Task: estimate the MACE-MPA-0 (machine-learned potential) result for Ba₃Sb₂Sr (Immm).
Answer: ΔEf -0.86 eV per atom

Q: What does PET-OMAD-S+D3(BJ) (machine-learned potential) give for an atomically thin sheet of AsBrZn₂?
A: The ΔEf is -0.21 eV per atom.